Computed values

Formula; Case; Method; Remark; Binding energy before reaction (negative if bound) [eV]; E_rxn (product vs. separated reactants) [eV]
otherwise H-covered 4H-SiC(0001); "reaction C2H2(g) → C2H2* (addition to dangling bonds; one C atom bonds to the bare site) at a bare Si atom, a neighbouring Si bears H, 0.98 nm² cell"; r2SCAN+rVV10; not checked against measurements; -0.15; -1.33